Q: What does r²SCAN give for the (010) face of In2AlSb3 (Imm2) (slab thickness = 6.8 Å)?
A: The surface energy σ is 0.5 J/m².

Task: estimate the r²SCAN result for the (10-10) face of Sc4PdNi2Zn (R-3m) (slab thickness = 3.9 Å).
Answer: surface energy σ 1.5 J/m²

Q: What does MS1 give for the (100) face of SrScP (P4/nmm) (slab thickness = 22.9 Å) (remark: doubtful: it includes the strain energy of another functional's geometry)?
A: The surface energy σ is 0.8 J/m².

Q: What does HSE give for the (100) face of YNiCuSi2 (I-4m2) (slab thickness = 7.9 Å) (remark: doubtful: it includes the strain energy of another functional's geometry)?
A: The surface energy σ is 1.9 J/m².

Task: estimate the AM05 result for the (11-20) face of TaW2MoN4 (P-6m2) (slab thickness = 5.7 Å) (remark: doubtful: it includes the strain energy of another functional's geometry).
Answer: surface energy σ 2.7 J/m²

Task: estimate the r2SCAN+SOC result for the (100) surface of Pd8SbSe2 (C2/m) (20.9 Å film) (remark: doubtful: it includes the strain energy of another functional's geometry).
Answer: surface energy σ 0.6 J/m²

Task: estimate the r²SCAN result for the (101) face of CoGe2 (cobalt digermanide) (I4/mcm) (slab thickness = 3.8 Å).
Answer: surface energy σ 1.0 J/m²

Task: estimate the HSE result for the (010) surface of Ag2Zn2TeO6 (C2/m) (9.2 Å film).
Answer: surface energy σ 0.5 J/m²

Task: estimate the LDA result for the (100) face of Np2Pt2In (P4/mbm) (slab thickness = 3.8 Å) (remark: not the ground state; doubtful: it includes the strain energy of another functional's geometry).
Answer: surface energy σ 1.7 J/m²

Q: What does r²SCAN give for the (110) face of VNiGa2 (P4/mmm) (slab thickness = 7.7 Å)?
A: The surface energy σ is 1.6 J/m².

Task: estimate the r²SCAN result for the (110) surface of VCrMnSi (F-43m) (4.0 Å film) (remark: doubtful).
Answer: surface energy σ 2.2 J/m²

Q: What does GGA-PBEsol give for the (0001) face of FeCu2Al4 (R-3m) (slab thickness = 6.6 Å)?
A: The surface energy σ is 1.6 J/m².